Calculated properties

- Ga2O3 (R-3c), corundum-type structure, in tension along [0001], other stresses relaxed: r2SCAN true stress at 1% tensile strain 3.17 GPa, true stress at 2.5% tensile strain 7.69 GPa, true stress at 5% tensile strain 15.3 GPa, true stress at 7.5% tensile strain 22.8 GPa, true stress at 10% tensile strain 30.1 GPa
- P-substituted CdTe (F-43m, 6.25% P occupancy on the Te site, 9.0×10²⁰ cm⁻³), regular array of uncharged dopant atoms, r2SCAN+rVV10-optimized cell of the undoped host, spin-orbit effects omitted: r2SCAN (remark: the same calculation in HSE06 missed its lab check) shift of the absorption edge to higher energy 0.322 eV, hole optical effective mass 0.645 mₑ, bare plasma energy 1.39 eV